Computed values

DFT (r2SCAN) run on Cl diffusion along the Σ7(321)[-111] STGB in fcc Rh (remark: this method missed its lab check) finished: diffusion activation energy along [-111], including any defect formation = 1.73 eV, diffusion activation energy along [1-45], including any defect formation = 1.87 eV, change in diffusion activation energy from bulk to boundary (direction of lowest activation energy) = -1.00 eV, activation energy in the easiest direction minus the bulk value, plus the segregation energy = -2.60 eV
DFT-PBEsol run on B diffusion along the Σ13 (510)[001] STGB in bcc Mo (remark: the same calculation in r2SCAN missed its lab check) finished: diffusion activation energy along [001], including any defect formation = 2.81 eV, diffusion activation energy along [1-50], including any defect formation = 3.77 eV, change in diffusion activation energy from bulk to boundary (direction of lowest activation energy) = 1.58 eV, activation energy in the easiest direction minus the bulk value, plus the segregation energy = -2.38 eV